full-Heusler Mn$_{2}$TiGe(110) surface, 4.1 Å thick; r2SCAN (remark: doubtful); total magnetic moment per atom 0.97 μB per atom
Co8Ga (space group I4/mmm), (001) surface, 7.0 Å film; SOGGA; total magnetic moment per atom 1.42 μB per atom